orthorhombic lanthanum yttriate, Cl replacing O (Cl<sub>O</sub>), Wyckoff 8d, x = 0.19, y = 0.57, z = 0.69, optimal growth conditions for forming this defect; r2SCAN with HSE06 band edges; formation energy E<sub>f</sub> of the defect with charge +1 for a Fermi level at the top of the valence band -2.48 eV; formation energy E<sub>f</sub> of the defect with charge -1 for a Fermi level at the top of the valence band 8.26 eV
monoclinic Mn<sub>3</sub>SiS<sub>2</sub>F<sub>6</sub> in C2; r2SCAN+U; number of electrons in occupied 3d states per Mn atom 5.2; mean energy of the filled manganese 3d states measured from the valence band edge -3.08 eV; number of electrons in occupied 3p states per Si atom 0.6; mean energy of the filled silicon 3p states measured from the valence band edge -7.68 eV; number of electrons in occupied 3p states per S atom 5.2; mean energy of the filled sulfur 3p states measured from the valence band edge -1.94 eV
Ca2Au2Sb in Immm, 197Au Mössbauer spectrum; r2SCAN+rVV10; Mössbauer quadrupole splitting of gold 3.95 mm/s; principal EFG component V<sub>zz</sub> at the Au site 35.1 ×10²¹ V/m²; (V<sub>xx</sub> − V<sub>yy</sub>)/V<sub>zz</sub> at the Au site 0.61
hexagonal CaPd<sub>2</sub>Pt<sub>3</sub> in P6/mmm; r²SCAN; principal EFG component V<sub>zz</sub> at the Pd site -2.49 ×10²¹ V/m²
Sr3Au2Bi2 in C2/m; r2SCAN+rVV10; principal EFG component V<sub>zz</sub> at the Au site 34.7 ×10²¹ V/m²; (V<sub>xx</sub> − V<sub>yy</sub>)/V<sub>zz</sub> at the Au site 0.02; unsigned quadrupole coupling constant (QCC) of Au 460 MHz; highest pure quadrupole resonance frequency of gold 230 MHz
Si<sub>0.66</sub>La<sub>0.34</sub>O<sub>1.83</sub> glass; r2SCAN+U with HSE06's shift (remark: a learned potential made the glass); calculated E<sub>Tauc</sub> 6.449 eV; optical constant n at 633 nm 1.703
hexagonal Cs<sub>2</sub>Ni<sub>3</sub>S<sub>4</sub> in P6<sub>3</sub>/mmc, S self-interstitial (S<sub>i</sub>); HSE (remark: further charges may be stable); acceptor ionization energy (-/0) 1.92 eV; transition level ε(-/0) measured down from the CBM 0.46 eV
Cr4Rh5Ir4 in I4/m, 193Ir Mössbauer spectrum; r²SCAN; Mössbauer quadrupole splitting of iridium 0.28 mm/s; principal EFG component V<sub>zz</sub> at the Ir site 1.76 ×10²¹ V/m²; (V<sub>xx</sub> − V<sub>yy</sub>)/V<sub>zz</sub> at the Ir site 0.48
Ag4P2S7 in C2/c, electrons; r2SCAN with spin–orbit coupling; absolute Seebeck coefficient S(T = 900 K) at doping level N = 1e+21 cm⁻³ -112 μV/K
rhombohedral Mg<sub>2</sub>InTaO<sub>6</sub> in R3; r²SCAN; rms displacement of O along c at 298 K 0.075 Å; u<sub>rms</sub> of O perpendicular to c at 298 K 0.071 Å
rhombohedral BaMg<sub>12</sub>Au<sub>6</sub> in R-3m; r²SCAN; principal EFG component V<sub>zz</sub> at the Au site -8.04 ×10²¹ V/m²; (V<sub>xx</sub> − V<sub>yy</sub>)/V<sub>zz</sub> at the Au site 0.06
orthorhombic gallium(III) arsenate in C222<sub>1</sub>, T = 300 K; r²SCAN; phononic part of the thermal conductivity 6.6 W/(m·K); lattice thermal conductivity κ<sub>l</sub> in the absence of isotopic disorder 6.7 W/(m·K); κ<sub>L</sub> at 100 nm grain size 4.5 W/(m·K); thermal diffusivity α (lattice only) 3.4 mm²/s; anharmonic linewidth/frequency (heat-capacity-weighted, %) 1.7
rhombohedral Sr<sub>3</sub>Mg<sub>2</sub> in R-3c; r²SCAN; atomic volume 41.3 Å^3/atom
bilayer ZnAl2S4; r2SCAN+rVV10 (remark: this method failed a lab check: work of separation); separation work 0.258 J/m²
I-43d Bi4Ge3O12(100) on I-42d SiO2(001); r2SCAN+rVV10 with HSE06 band edges (remark: this method missed its lab check); band offset CBM(Bi<sub>4</sub>Ge<sub>3</sub>O<sub>12</sub>) − CBM(SiO<sub>2</sub>) -2.10 eV
tetragonal HfMn<sub>2</sub>Ga<sub>4</sub> in I4/mmm; r2SCAN with spin–orbit coupling; Mn orbital magnetic moment (spin quantization axis along c) 0.031 μB; Ga orbital magnetic moment (spin quantization axis along c) -0.001 μB; μ<sub>orb</sub> of Mn (spins ∥ [1 −1 0]) 0.025 μB; μ<sub>orb</sub> of Ga (spins ∥ [1 −1 0]) -0.004 μB
I-42m Cu2HgSiTe4(110) on Pn-3m Cu2O(110); r2SCAN+rVV10; interface separation energy 0.86 J/m²; interface dipole 0.66 eV
monoclinic KAu(SO<sub>4</sub>)<sub>2</sub> in C2/c, conduction electrons; HSE06 with spin–orbit coupling (remark: The electrons are so heavy that they may hop rather than move in bands, which the calculation assumes); peak τ-scaled power factor σS²/τ at 600 K 15 ×10¹⁰ W/(m K² s)
rhombohedral Li<sub>3</sub>Bi<sub>3</sub>NpS<sub>8</sub> in R-3m; r²SCAN; E<sub>coh</sub> 3.69 eV/atom; ρ 5.47 g/cm^3
monolayer PbI<sub>2</sub>/NiSi<sub>2</sub>(111) interface; r2SCAN+rVV10 with HSE06 band edges (remark: this method failed a lab check: a barrier's change between two contacts, against spectra); E<sub>c</sub> − E<sub>F</sub> at the interface 0.104 eV
Rb6Si2O7 in P21/c, at 300 K; r²SCAN; anharmonic linewidth/frequency (heat-capacity-weighted, %) 4.9
rhombohedral Ti<sub>2</sub>FeCo<sub>3</sub> in R-3m; r2SCAN with spin–orbit coupling; magnetocrystalline anisotropy energy per unit volume 0.31 MJ/m³; E<sub>MCA</sub> 0.037 meV per magnetic atom; magnetocrystalline anisotropy field μ₀H_A 1.1 T; hardness parameter κ 0.88; theoretical maximum energy product 102 kJ/m³
La2Cr2C3 in C2/m; r²SCAN; maximum spin wave speed c<sub>max</sub> 58 km s⁻¹
triclinic YAg<sub>7</sub>F<sub>12</sub> in P-1; r²SCAN; CBM effective mass 25.00 m0
monoclinic Ba<sub>2</sub>ZnFe<sub>2</sub>F<sub>14</sub> in Pc; r2SCAN+U; effective electron mass along a* 13 m0
Hf4CoRh3 in I4/mmm; r2SCAN with spin–orbit coupling; magnetocrystalline anisotropy energy per unit volume 0.075 MJ/m³; E<sub>MCA</sub> 0.064 meV per magnetic atom
orthorhombic perovskite scandium orthoaluminate, Mg replacing Sc (Mg<sub>Sc</sub>), Δμ at the growth limit of lowest defect ΔH<sub>f</sub>; r2SCAN with HSE06 band edges (remark: further charges may be stable); defect formation energy E^f for a mid-gap Fermi level -0.32 eV
monoclinic Fe<sub>3</sub>PtAs<sub>8</sub> in P2/m; r²SCAN; average QTAIM charge of Fe 0.38 e; average QTAIM charge of Pt -0.35 e; average QTAIM charge of As -0.10 e
hexagonal Y<sub>10</sub>PtIn<sub>3</sub> in P6<sub>3</sub>/mmc; r²SCAN; principal EFG component V<sub>zz</sub> at the Pt site 50.8 ×10²¹ V/m²; (V<sub>xx</sub> − V<sub>yy</sub>)/V<sub>zz</sub> at the Pt site 0.00
cubic Ba<sub>2</sub>CaAsO<sub>6</sub> in Fm-3m; HSE; calculated band-gap energy 0.23 eV
triclinic Ni<sub>2</sub>P<sub>2</sub>Se<sub>3</sub>S<sub>3</sub> in P1; r²SCAN; Néel point 120 K; magnetic transition temperature (MFA) 225 K; magnon bandwidth 72 meV; maximum spin wave speed c<sub>max</sub> 43 km s⁻¹; minimum spin-wave velocity 5.3 km s⁻¹
orthorhombic TiPd<sub>4</sub>Pt in Cmmm; r²SCAN; principal EFG component V<sub>zz</sub> at the Pt site -16.8 ×10²¹ V/m²; (V<sub>xx</sub> − V<sub>yy</sub>)/V<sub>zz</sub> at the Pt site 0.33